Calculated properties

Q: What does r2SCAN+rVV10 shifted to the HSE06 gap give for Cs$_{2}$NaGdSb$_{2}$ (Ibam)?
A: The refractive index at 589 nm (along a) is 3.14, the refractive index at 589 nm (along b) is 3.09 and the refractive index at 589 nm (along c) is 3.94.

Task: estimate the r2SCAN+U result for GdMgFe2O6 (gadolinium magnesium iron oxide) (P1).
Answer: magnetisation 0.33 T

Q: What does r2SCAN give for MgIn$_{2}$Ga$_{6}$ (P6/mmm)?
A: The electrons per atom (filled shells, In 5s) is 1.3, the band centre from the Fermi level (filled shells, In 5s) is -4.01 eV, the electrons per atom (filled shells, In 5p) is 1.4, the band centre from the Fermi level (filled shells, In 5p) is -4.10 eV, the electrons per atom (filled shells, Ga 4s) is 1.1 and the band centre from the Fermi level (filled shells, Ga 4s) is -6.55 eV.

Q: What does r2SCAN give for PdAu$_{2}$Zn$_{8}$ (Imm2)?
A: The colour CIELAB (L*) is 87, the colour CIELAB (a*) is 1, the colour CIELAB (b*) is 0.00 and the colour CIELAB (C*) is 1.

Q: What does r2SCAN give for BiCm$_{3}$Ru$_{4}$O$_{14}$ (C2)?
A: The mean Bader basin volume (Bi) is 16.6 Å³, the mean Bader basin volume (Cm) is 16.4 Å³, the mean Bader basin volume (Ru) is 11.2 Å³ and the mean Bader basin volume (O) is 11.9 Å³.

Q: What does r2SCAN+U give for melilite-type K$_{2}$CoV$_{2}$O$_{7}$?
A: The hole mass (in the ab plane) is 7.5 m_e.

Task: estimate the r2SCAN+rVV10 result for CH8BeF4LiNO (No. 14).
Answer: elastic constant (C46) -2.7 GPa

Task: estimate the r2SCAN+rVV10 result for Pd$_{2}$Te$_{3}$ (R-3c).
Answer: shear modulus 17.5 GPa, Young's modulus 49.0 GPa, Poisson ratio 0.40, density 8.05 g/cm³, hydrostatic bulk modulus 78.5 GPa and universal anisotropy index 1.8

Task: estimate the r2SCAN result for TiRh5Al4 (P4/mmm).
Answer: interband ε2 (0.5 eV) 49, interband ε2 (0.75 eV) 37, interband ε2 (1 eV) 41, interband ε2 (1.25 eV) 22, interband ε2 (1.5 eV) 20 and interband ε2 (2 eV) 17

Task: estimate the r2SCAN result for Ir$_{2}$InGa$_{2}$ (P4/mbm).
Answer: bulk modulus 180 GPa

Q: What does r2SCAN give for HfCoZn (Cmcm)?
A: The absorption of a small sphere in water (400 to 700 nm) is 13 μm²/μm³ and the absorption of a small sphere in water (700 to 1350 nm) is 5.7 μm²/μm³.

Task: estimate the r2SCAN+rVV10 result for SrLaPt (Pmmn).
Answer: unscreened plasma energy of free electrons 3.23 eV, least unscreened plasma energy over polarisations 2.58 eV, lowest plasmon 10.70 eV, plasmonic quality −ε1/ε2 at 633 nm 0.60, sunlight absorbed by an opaque piece 42 % and daylight through a 10 nm film 48 %

Task: estimate the r2SCAN result for Na$_{5}$AmTaP$_{4}$ (Cc).
Answer: mean Bader basin volume (Na) 10.6 Å³, mean Bader basin volume (Am) 24.6 Å³, mean Bader basin volume (Ta) 16.2 Å³ and mean Bader basin volume (P) 42.9 Å³

Task: estimate the r2SCAN result for Y$_{2}$CoCu$_{3}$Ga$_{4}$ (P-4m2).
Answer: volume 16.7 Å³ per atom

Q: What does r2SCAN+U give for NiScAlO$_{4}$ (Imma)?
A: The bulk modulus is 201 GPa.

Q: What does r2SCAN give for Sc$_{2}$IrAgC (P4/mmm)?
A: The electrons per atom (filled shells, Sc 3d) is 1.8, the band centre from the Fermi level (filled shells, Sc 3d) is -2.63 eV, the electrons per atom (filled shells, Ir 5d) is 7.6, the band centre from the Fermi level (filled shells, Ir 5d) is -3.61 eV, the electrons per atom (filled shells, Ag 4d) is 9.8 and the band centre from the Fermi level (filled shells, Ag 4d) is -5.18 eV.